At the PET-OMat-S (machine-learned potential) level, CoPtMo2 (Pmm2, #25) shows a lowest optical phonon at the zone centre (negative if imaginary) of 107.3 cm⁻¹. At the SG4 level, Mg2SiGeSb4 (I-4) shows a lowest optical phonon at the zone centre (negative if imaginary) of 32.98 cm⁻¹.